Calculations on AlGaZnO4 [R3m, #160] with DFT (LDA) yield an electron effective mass of 0.29 mₑ.